compound & space group & case & method & result \\
\hline
ZnRh$_5$ & P4/mmm & (101) facet, d$_{slab}$ = 5.2 Å & r²SCAN & density of states within about 0.2 eV of the Fermi energy 1.515 states/eV per atom \\
Rh$_2$Ti & Cmmm & - & HISS+SOC & calculated E$_{gap}$ 0.0 eV \\